First-principles data

r2SCAN+rVV10 gives a top Y atom (originally bonded to 3 O and 3 F) carrying 3 NMe2 (the surface has 3 F fewer) on fluorinated (111) facet of bixbyite Y2O3 carrying 3.1 F per square nanometre (in-plane supercell area: 1.94 nm2) (remark: a state may be metastable) a Bader charge of the Y atom of 2.18 e, a total Bader charge of the ligands of -2.32 e, an outward displacement of the Y atom of 0.24 Å, a length of the Y atom's shortest bond to the surface of 2.19 Å and a number of the Y atom's remaining bonds to the surface of 3.